DFT results

Compound; Symmetry; System; Method; Remark; Result
Zr4Si2CN; P-3m1; -2.25% biaxial strain in the (0001) plane, other dimensions held; DFT-r2SCAN; -; "density of states within about 0.2 eV of the Fermi level 0.328 states/eV per atom; energy relative to the unstrained cell 18.67 meV/atom; mean in-plane stress, positive in tension -8.868 GPa"
Ba2MgInZn2Ga4; C222, No. 21; -; DFT-r2SCAN; doubtful; density of states within about 0.2 eV of the Fermi level 0.398 states/eV per atom
Sn5Pb4Si; R3m, No. 160; -; rSCAN; -; density of states within about 0.2 eV of the Fermi level 0.180 states/eV per atom
Mg5TiGa2; C222; -; SOGGA; -; "density of states within about 0.2 eV of the Fermi level 0.678 states/eV per atom; spin polarisation near the Fermi level 14.49 %; largest spin moment on one atom 0.620 μB"
Hf4GaSi; I422, No. 97; -; DFT-HSE06; -; "density of states within about 0.2 eV of the Fermi level 0.433 states/eV per atom; shear modulus (Hill average) 97.10 GPa; Young's modulus (Hill average) 235.2 GPa; elastic constant C11 247.0 GPa; elastic constant C12 82.45 GPa; elastic constant C13 72.62 GPa"
ScCo3C; Pm-3m, No. 221; constrained to the ScRh3C lattice; DFT-r2SCAN; -; "density of states within about 0.2 eV of the Fermi level 0.723 states/eV per atom; spin polarisation near the Fermi level -61.45 %; largest spin moment on one atom 1.625 μB"
Lu6AlGaN2; Fm-3m, No. 225; constrained to the Sc6AlGaN2 lattice; DFT-PBEsol; -; density of states within about 0.2 eV of the Fermi level 0.294 states/eV per atom